amorphous HfO2 with 6.7 OH/nm², ZrCl4 adsorbed on a full inhibitor layer of (dimethylamino)trimethylsilane (bound by SiMe3(NMe2) + H* → SiC3H9* + C2H7N; 2.5 per nm²), 1.19 nm² periodic slab model
functional: optB88-vdW//r2SCAN+rVV10
remark: not checked against measurements; one patch of a glass that a learned potential made
adsorption energy for molecular (undissociated) adsorption, negative if favourable: -1.12 eV

bare TiN(100), reaction Ru(EtCp)(NC4H4) → C11H12NRu* + H* (by C-H scission, on the surface's metal atoms; Ru(EtCp)(NC4H4) = (ethylcyclopentadienyl)(pyrrolyl)ruthenium), 1.16 nm² cell
functional: RPBE//r2SCAN+rVV10
remark: r2SCAN+rVV10 missed its lab check on barriers; a structure isn't fully relaxed
saddle-point energy relative to the isolated reactants: 1.90 eV
highest energy barrier from a minimum lying on the path itself: 2.01 eV

amorphous SiO2 slab terminated by 4.1 F per nm², reaction F* + Hf(MeCp)2Me(OMe) → Me* + Hf(MeCp)2F(OMe) (Hf(MeCp)2Me(OMe) = methoxo(methyl)bis(methylcyclopentadienyl)hafnium), supercell area 1.45 nm², p_gas = 10 Pa
functional: transition-state theory on r2SCAN+rVV10
remark: this method missed its lab check on sticking probabilities; a lower path may exist; one patch of a glass that a learned potential made; the adsorbed molecule has a nearly broken bond; the slab has a lower form; with estimated vibrations
log10 of the net turnover frequency in s⁻¹ at 150 °C, neglecting competing reactions: -10.4
log10 of the net turnover frequency in s⁻¹ at 250 °C, neglecting competing reactions: -9.3
log10 of the net turnover frequency in s⁻¹ at 350 °C, neglecting competing reactions: -8.5
log10 of the net turnover frequency in s⁻¹ at 450 °C, neglecting competing reactions: -7.9